Relaxed structures from a DFT study of Ga on Zr's site next to Si on Zr's site in ZrO2 (P21/c)

They can include metastable forms and reference structures, such as a clean host or a free molecule. Learned potentials proposed many of the starting structures, and made any amorphous part.

A periodic cell (GaO96SiZr46, charge -1), relaxed in HSE06:
144
Lattice="-4.2653 -10.3944 -5.2491 4.2653 -10.3944 5.2491 -11.1837 5.1972 5.2491" pbc="T T T"
Zr -3.471 -10.305 -3.701
O -4.938 -9.04 -2.769
O -4.468 -6.516 -2.492
O -4.354 -11.548 -2.197
O -2.507 -14.623 -1.868
O -7.733 -9.505 -1.891
O -2.579 -9.461 -1.871
O -2.58 -4.264 -1.862
Zr -6.016 -10.642 -1.476
Zr -6.017 -5.414 -1.514
Zr -3.823 -13.219 -1.108
Zr -8.934 -8.03 -1.111
Zr -3.79 -8.033 -1.119
O -2.113 -17.271 -0.768
O -7.265 -12.087 -0.776
O -2.082 -12.095 -0.758
O -7.236 -6.893 -0.787
O -2.118 -6.893 -0.783
O -12.49 -6.833 -0.732
O -0.218 -19.776 -0.208
O -0.201 -14.361 -0.123
O -5.397 -14.319 -0.06
O -0.243 -9.151 -0.133
O -10.514 -9.124 -0.146
O -5.367 -9.135 -0.127
O -10.522 -3.953 -0.11
O -5.211 -3.901 -0.108
O -10.078 -6.48 0.111
O -4.916 -6.435 0.137
O -4.972 -11.677 0.234
O -0.097 -1.651 0.557
O -2.761 -3.237 0.714
Si -1.727 -1.925 0.666
O -3.028 -13.926 0.779
O -8.17 -8.714 0.764
O -3.054 -8.702 0.785
O -13.395 -3.557 0.779
O -8.162 -3.518 0.782
Zr -1.357 -17.979 1.102
Zr -6.508 -12.793 1.14
Zr -1.346 -12.776 1.079
Zr -11.66 -7.585 1.091
Zr -6.471 -7.562 1.099
Zr -1.338 -7.586 1.1
Zr -11.696 -2.419 1.088
Zr -6.481 -2.356 1.1
Zr -4.245 -15.37 1.544
Zr 0.903 -15.39 1.51
Zr -9.393 -10.18 1.526
Zr -4.26 -10.178 1.543
Zr 0.892 -10.159 1.488
Zr -9.401 -4.987 1.523
Zr -4.175 -4.932 1.531
Zr 0.857 -4.933 1.531
Zr -4.254 0.243 1.504
O -2.41 -0.888 1.749
O -7.69 -6.111 1.837
O -2.514 -6.038 1.797
O -7.693 -0.892 1.827
O -2.538 -16.52 1.869
O -7.702 -11.303 1.858
O -2.557 -11.31 1.85
O -12.889 -6.141 1.856
O -5.805 -14.264 2.536
O -0.663 -14.259 2.498
O -10.942 -9.06 2.489
O -0.69 -9.082 2.491
O -5.813 -9.036 2.507
O -10.965 -3.871 2.495
O -5.794 -3.844 2.479
O -5.805 1.341 2.477
O -0.587 -3.937 2.644
O -10.512 -11.733 2.742
O -0.214 -11.725 2.72
O -0.226 -6.564 2.744
O -10.519 -6.528 2.733
O -5.322 -6.479 2.742
O -10.522 -1.33 2.743
O -5.352 -1.314 2.733
O -5.371 -16.926 2.75
O -5.377 -11.727 2.801
O 1.68 -9.405 3.321
O -8.614 -14.662 3.375
O -3.452 -14.683 3.422
O -8.632 -9.497 3.413
O -3.485 -9.494 3.417
O -8.625 -4.298 3.387
O -3.461 -4.254 3.367
O -8.638 0.951 3.379
Zr -6.955 -15.838 3.736
Zr -12.086 -10.622 3.701
Zr -1.784 -10.608 3.715
Zr -12.103 -5.428 3.709
Zr -6.933 -5.414 3.722
Zr -1.728 -5.359 3.716
Zr -12.07 -0.255 3.728
Zr -6.956 -0.195 3.71
Zr -6.95 -10.635 3.757
Zr 0.489 -13.176 4.067
Zr -9.836 -8.015 4.143
Zr 0.472 -8.021 4.123
Zr -9.851 -2.816 4.141
Zr -9.884 -13.29 4.164
Zr -4.693 -13.218 4.171
Zr -4.685 -8.005 4.157
Zr -4.696 -2.808 4.151
Zr -9.933 2.365 4.192
O 2.139 -11.846 4.385
O -8.121 -6.904 4.447
O -8.146 -1.678 4.439
O -8.16 -12.122 4.467
O -2.971 -12.101 4.467
O -2.987 -6.877 4.453
O -11.296 1.078 5.044
O -6.253 -9.142 5.126
O -1.108 -9.123 5.119
O -6.261 -3.938 5.104
O -10.964 -11.729 5.381
O -5.824 -11.684 5.394
O -0.636 -11.642 5.359
O -10.939 -6.481 5.358
O -5.813 -6.476 5.42
O -0.647 -6.442 5.376
O -10.955 -1.355 5.387
O -5.814 -1.259 5.361
O -9.08 -8.692 6.034
O -3.914 -8.706 6.011
O 1.223 -8.707 6.008
O -9.069 -3.51 5.977
O -3.942 -3.527 6.018
O -9.04 1.658 6.008
Zr -2.231 -7.556 6.326
Zr -7.395 -2.357 6.338
Zr -7.405 -7.548 6.389
Zr -5.151 -10.158 6.767
Zr -5.164 -4.977 6.799
O -8.591 -6.057 7.039
O -8.596 -11.311 7.067
O -3.464 -6.131 7.117
O -8.607 -0.922 7.094
O -6.704 -9.032 7.725
O -6.729 -3.842 7.72
O -6.36 -6.456 8.157
Ga -7.898 -5.236 8.747

A periodic cell (GaO96SiZr46, charge -1), relaxed in DD-r2SCAN (20.6% exact exchange):
144
Lattice="-4.2734 -10.3983 -5.2344 4.2734 -10.3983 5.2344 -11.1317 5.1992 5.2344" pbc="T T T"
Zr -3.477 -10.308 -3.693
O -4.945 -9.041 -2.754
O -4.459 -6.518 -2.49
O -4.349 -11.553 -2.201
O -7.732 -9.524 -1.871
O -2.528 -14.649 -1.841
O -2.593 -9.476 -1.849
O -2.596 -4.279 -1.84
Zr -6.006 -10.641 -1.472
Zr -6.007 -5.409 -1.508
Zr -3.824 -13.216 -1.104
Zr -8.915 -8.025 -1.106
Zr -3.789 -8.028 -1.113
O -2.096 -17.298 -0.781
O -7.239 -12.105 -0.784
O -2.071 -12.115 -0.772
O -7.204 -6.914 -0.799
O -2.103 -6.912 -0.796
O -12.452 -6.847 -0.741
O -0.233 -19.782 -0.201
O -0.212 -14.363 -0.116
O -5.392 -14.326 -0.055
O -0.253 -9.152 -0.126
O -10.493 -9.125 -0.139
O -5.361 -9.139 -0.119
O -10.502 -3.954 -0.103
O -5.206 -3.897 -0.102
O -10.044 -6.479 0.106
O -4.895 -6.431 0.133
O -4.953 -11.681 0.228
O -0.089 -1.653 0.546
O -2.756 -3.224 0.721
Si -1.715 -1.924 0.659
O -3.034 -13.909 0.797
O -8.159 -8.696 0.781
O -3.06 -8.681 0.803
O -13.371 -3.537 0.793
O -8.153 -3.496 0.799
Zr -1.347 -17.992 1.098
Zr -6.488 -12.8 1.139
Zr -1.34 -12.783 1.077
Zr -11.624 -7.591 1.089
Zr -6.448 -7.567 1.099
Zr -1.331 -7.591 1.098
Zr -11.661 -2.421 1.087
Zr -6.459 -2.36 1.098
Zr -4.23 -15.38 1.54
Zr 0.902 -15.397 1.505
Zr -9.365 -10.187 1.523
Zr -4.246 -10.185 1.541
Zr 0.893 -10.165 1.486
Zr -9.372 -4.991 1.519
Zr -4.156 -4.931 1.523
Zr 0.853 -4.938 1.528
Zr -4.238 0.239 1.502
O -2.386 -0.877 1.729
O -2.512 -16.507 1.848
O -7.661 -11.285 1.839
O -2.53 -11.291 1.829
O -12.836 -6.123 1.837
O -7.649 -6.091 1.815
O -2.486 -6.019 1.776
O -7.653 -0.868 1.805
O -5.788 -14.266 2.536
O -0.661 -14.259 2.498
O -10.912 -9.06 2.489
O -0.686 -9.079 2.491
O -5.799 -9.037 2.509
O -10.934 -3.868 2.494
O -5.777 -3.843 2.479
O -5.786 1.345 2.477
O -0.587 -3.926 2.634
O -5.342 -16.933 2.739
O -10.465 -11.738 2.73
O -0.198 -11.727 2.708
O -0.21 -6.563 2.734
O -10.475 -6.53 2.721
O -5.291 -6.481 2.731
O -10.478 -1.328 2.732
O -5.322 -1.315 2.721
O -5.346 -11.731 2.788
O 1.676 -9.426 3.329
O -8.591 -14.68 3.381
O -3.447 -14.708 3.433
O -8.613 -9.518 3.424
O -3.481 -9.515 3.428
O -8.605 -4.318 3.396
O -3.453 -4.268 3.372
O -8.617 0.94 3.388
Zr -6.922 -15.836 3.726
Zr -12.038 -10.619 3.692
Zr -6.917 -10.63 3.749
Zr -1.767 -10.604 3.707
Zr -12.057 -5.422 3.7
Zr -6.899 -5.408 3.712
Zr -1.712 -5.354 3.707
Zr -12.024 -0.246 3.72
Zr -6.926 -0.185 3.701
Zr 0.5 -13.172 4.057
Zr -9.796 -8.009 4.132
Zr -4.661 -8 4.147
Zr 0.483 -8.018 4.113
Zr -9.811 -2.81 4.129
Zr -4.672 -2.801 4.141
Zr -9.846 -13.286 4.152
Zr -4.668 -13.216 4.161
Zr -9.902 2.378 4.191
O -8.109 -12.143 4.439
O -2.931 -12.125 4.438
O 2.167 -11.86 4.363
O -8.068 -6.923 4.42
O -2.95 -6.895 4.425
O -8.093 -1.696 4.409
O -11.261 1.083 5.041
O -6.228 -9.143 5.122
O -1.094 -9.128 5.112
O -6.234 -3.939 5.099
O -0.606 -11.643 5.339
O -10.885 -6.477 5.338
O -5.773 -1.254 5.342
O -10.908 -11.726 5.362
O -5.782 -11.683 5.375
O -5.771 -6.475 5.402
O -0.619 -6.443 5.358
O -10.899 -1.349 5.368
O -9.05 -8.669 6.037
O -3.896 -8.687 6.01
O 1.227 -8.693 6.008
O -9.038 -3.49 5.977
O -3.926 -3.508 6.02
O -9.006 1.674 6.009
Zr -2.201 -7.562 6.31
Zr -7.352 -2.361 6.322
Zr -7.362 -7.552 6.374
Zr -5.114 -10.162 6.752
Zr -5.131 -4.982 6.785
O -8.531 -11.29 7.03
O -8.526 -6.035 7.008
O -3.418 -6.113 7.083
O -8.544 -0.903 7.06
O -6.666 -9.028 7.716
O -6.697 -3.841 7.71
O -6.312 -6.449 8.138
Ga -7.846 -5.23 8.722

A periodic cell (GaO96SiZr46, charge -1), relaxed in r2SCAN:
144
Lattice="-4.2817 -10.4501 -5.2588 4.2817 -10.4501 5.2588 -11.1779 5.2251 5.2588" pbc="T T T"
Zr -3.488 -10.359 -3.713
O -4.96 -9.086 -2.768
O -4.469 -6.552 -2.5
O -4.358 -11.612 -2.211
O -7.756 -9.573 -1.876
O -2.6 -9.528 -1.852
O -2.535 -14.727 -1.844
O -2.603 -4.305 -1.845
Zr -6.025 -10.699 -1.477
Zr -6.024 -5.44 -1.512
Zr -3.838 -13.286 -1.111
Zr -8.946 -8.07 -1.113
Zr -3.803 -8.073 -1.121
O -2.101 -17.388 -0.789
O -7.263 -12.169 -0.792
O -2.075 -12.181 -0.782
O -7.227 -6.951 -0.808
O -12.494 -6.886 -0.751
O -2.109 -6.95 -0.804
O -0.232 -19.885 -0.203
O -5.414 -14.397 -0.056
O -0.215 -14.435 -0.119
O -10.533 -9.17 -0.141
O -5.383 -9.185 -0.121
O -0.258 -9.197 -0.128
O -10.543 -3.974 -0.105
O -5.229 -3.916 -0.105
O -10.076 -6.51 0.108
O -4.908 -6.461 0.136
O -4.967 -11.738 0.23
O -0.09 -1.661 0.551
O -2.771 -3.243 0.73
Si -1.724 -1.935 0.663
O -3.047 -13.974 0.806
O -8.189 -8.736 0.789
O -3.072 -8.72 0.812
O -13.421 -3.551 0.803
O -8.184 -3.509 0.808
Zr -1.352 -18.075 1.106
Zr -6.51 -12.858 1.148
Zr -1.345 -12.842 1.083
Zr -11.664 -7.624 1.096
Zr -6.469 -7.599 1.107
Zr -1.335 -7.624 1.105
Zr -11.702 -2.428 1.094
Zr -6.482 -2.366 1.106
Zr -4.249 -15.451 1.546
Zr 0.901 -15.468 1.51
Zr -9.401 -10.232 1.528
Zr -4.265 -10.23 1.546
Zr 0.889 -10.211 1.489
Zr -9.409 -5.011 1.524
Zr 0.852 -4.959 1.534
Zr -4.169 -4.948 1.527
Zr -4.257 0.244 1.507
O -2.399 -0.88 1.737
O -7.69 -11.338 1.844
O -2.542 -11.343 1.831
O -12.883 -6.149 1.839
O -7.678 -6.118 1.819
O -2.496 -6.047 1.78
O -7.682 -0.869 1.808
O -2.523 -16.586 1.852
O -5.815 -14.337 2.546
O -0.671 -14.33 2.506
O -10.957 -9.104 2.498
O -5.825 -9.08 2.52
O -0.695 -9.123 2.501
O -10.978 -3.887 2.505
O -5.802 -3.86 2.488
O -5.813 1.352 2.487
O -0.597 -3.944 2.643
O -10.502 -11.798 2.744
O -0.2 -11.787 2.72
O -10.512 -6.563 2.734
O -0.209 -6.596 2.748
O -5.309 -6.514 2.745
O -10.516 -1.336 2.745
O -5.342 -1.321 2.735
O -5.361 -17.018 2.753
O -5.366 -11.79 2.802
O 1.674 -9.479 3.349
O -8.626 -14.757 3.402
O -8.648 -9.568 3.445
O -3.498 -9.566 3.448
O -8.639 -4.342 3.417
O -3.468 -4.292 3.393
O -8.652 0.941 3.409
O -3.464 -14.784 3.454
Zr -6.949 -15.92 3.746
Zr -12.083 -10.677 3.712
Zr -1.776 -10.662 3.726
Zr -12.102 -5.454 3.719
Zr -6.926 -5.44 3.731
Zr -1.719 -5.386 3.728
Zr -12.07 -0.253 3.738
Zr -6.953 -0.19 3.72
Zr -6.944 -10.688 3.769
Zr 0.492 -13.243 4.072
Zr -9.838 -8.053 4.149
Zr 0.478 -8.063 4.131
Zr -9.852 -2.828 4.146
Zr -9.887 -13.356 4.17
Zr -4.692 -13.286 4.178
Zr -4.684 -8.043 4.164
Zr -4.695 -2.818 4.158
Zr -9.944 2.386 4.209
O 2.165 -11.927 4.381
O -8.102 -6.961 4.436
O -2.965 -6.932 4.441
O -8.128 -1.708 4.425
O -8.143 -12.207 4.455
O -2.948 -12.188 4.453
O -6.26 -9.189 5.145
O -1.108 -9.173 5.135
O -6.265 -3.959 5.121
O -11.315 1.09 5.066
O -10.95 -11.783 5.388
O -5.806 -11.74 5.401
O -0.614 -11.7 5.365
O -10.926 -6.507 5.363
O -5.795 -6.507 5.43
O -0.624 -6.473 5.385
O -10.941 -1.354 5.394
O -5.797 -1.259 5.368
O -3.918 -8.727 6.044
O 1.225 -8.735 6.04
O -9.078 -3.503 6.01
O -9.047 1.686 6.043
O -9.09 -8.709 6.07
O -3.948 -3.522 6.052
Zr -2.215 -7.595 6.342
Zr -7.394 -7.585 6.406
Zr -7.384 -2.367 6.353
Zr -5.143 -10.208 6.781
Zr -5.158 -5.001 6.814
O -8.567 -6.063 7.036
O -8.57 -11.342 7.057
O -3.439 -6.14 7.111
O -8.583 -0.904 7.088
O -6.733 -3.859 7.745
O -6.702 -9.072 7.751
O -6.344 -6.483 8.178
Ga -7.884 -5.262 8.764
